First-principles data

Within r2SCAN, Ba3Ge4Se (Pnma, #62) (temperature: 300, phases: crystal) is found to have a volume of the crystal at 300 K, by ab initio dynamics of 32.78 Å³ per atom.